| crystal | space group | functional | result |
|---|---|---|---|
| NbCo3P2 | I4/mmm | r2SCAN+rVV10 | D_calc 7.71 g/cm³; E_hull (compound itself excluded from the hull) 140 meV atom⁻¹; cohesive energy 5.37 eV/atom; electronic density of states at the Fermi level N(E_F) 0.50 per eV per atom |
| FeIn2Te4 | Cm | r2SCAN+rVV10 | D_calc 5.63 g/cm³; E_hull (compound itself excluded from the hull) 56 meV atom⁻¹; cohesive energy 3.16 eV/atom |
| Sr2MnOS3 | P-1 | DFT-r2SCAN | D_calc 3.56 g/cm³; E_hull (compound itself excluded from the hull) 84 meV atom⁻¹; cohesive energy 4.63 eV/atom |
| NiPtGeO5 | P-1 | r2SCAN+U | D_calc 8.40 g/cm³; E_hull (compound itself excluded from the hull) 79 meV atom⁻¹ |